Simulation summary

Crystal, System, Functional, Remark, Result
"Br/Si(100)-(2×1) (two Br per dimer, one on each atom)", "one impact of a neutral 5 eV Cl atom, incident along the normal, aimed at a point 0.1 Å from the highest Si atom, on a line that passes 0.77 Å from Br 2.1 Å above the top and 0.10 Å from Si at the top, slab at 0 K, depths below the host's highest atom, negative above it", r2SCAN molecular dynamics, "one trajectory, not a mean", distance from the projectile to its nearest atom (at 1.3 fs) 3.86 Å; distance from the projectile to its nearest atom (at 13 fs) 3.25 Å; distance from the projectile to its nearest atom (at 24.7 fs) 2.64 Å; distance from the projectile to its nearest atom (at 36.7 fs) 2.06 Å; distance from the projectile to its nearest atom (at 45.6 fs) 1.85 Å; distance from the projectile to its nearest atom (at 57.5 fs) 2.11 Å
bare p(2×2)-reconstructed Si0.5Ge0.5(100) surface with buckled dimers, "one impact of a neutral 50 eV Ar atom, incident at 55° from the normal, on a line that passes 0.66 Å from Si 3.0 Å below the top and 1.91 Å from Si 1.8 Å below the top, slab at 0 K, depths below the host's highest atom, negative above it", r2SCAN molecular dynamics, "one trajectory, not a mean", distance from the projectile to its nearest atom (at 0.8 fs) 3.81 Å; distance from the projectile to its nearest atom (at 5 fs) 3.55 Å; distance from the projectile to its nearest atom (at 9.2 fs) 3.40 Å; distance from the projectile to its nearest atom (at 13.4 fs) 3.02 Å; distance from the projectile to its nearest atom (at 17.6 fs) 2.65 Å; distance from the projectile to its nearest atom (at 21.8 fs) 2.42 Å